thermal ALD of Mo on Mo(110) from Mo(CH2CHCH2)4, then N2O, doses: 10 Pa for 2 s then 100 Pa for 10 s, with 5 s purges by a mean-field microkinetic model on r2SCAN+rVV10//rev-vdW-DF2 (worse than guessing on published processes) (remark: this model missed its lab check; the precursor already loosens a ligand as it lands; the model has no sink for the precursor's carbon, so any that stays limits growth; saturation is unsure, as dense layers rebuild the surface; no growth of Mo, with solid MoO2 favoured; that may be false, as this functional puts deposition too far uphill) → net Mo growth per cycle (100 °C) 0.00 atoms/nm², net Mo growth per cycle (200 °C) 0.00 atoms/nm², net Mo growth per cycle (300 °C) 0.00 atoms/nm², net Mo growth per cycle (400 °C) 0.00 atoms/nm²